Simulation summary

amorphous InGaZnO4, Ga atom (bonded to 4 O; 3.20 Å from the defect) at an O vacancy holding one H (charge +1; as H on metal; the missing O was bonded to 3 In; nearest metals In at 2.0 Å, In at 2.1 Å, In at 2.3 Å, Zn at 3.1 Å and In at 3.1 Å) | r²SCAN (remark: not checked against measurements; a learned potential made the glass; without the cell's charged background, about 0.2 eV higher per unit of positive charge; with the core hole its sign may differ) | initial-state Ga 1s binding-energy shift (relative to its element's mean in the defect-free film) -0.04 eV | initial-state Ga 1s binding-energy shift (relative to the same atom without the defect) -0.08 eV